DFT results

| Compound | Symmetry | Case | Method | Result |
|---|---|---|---|---|
| triclinic CoCu2Sb8 | P-1 | - | BEEF-vdW | density of states within about 0.4 eV of the Fermi level 0.431 states/eV per atom |
| tetragonal Mo5Ge3 | I4/mcm | +1.5% shear, axes [100] and [001] | r²SCAN | density of states within about 0.4 eV of the Fermi level 0.634 states/eV per atom; energy relative to the unstrained cell 0.972 meV/atom; shear stress 1.395 GPa |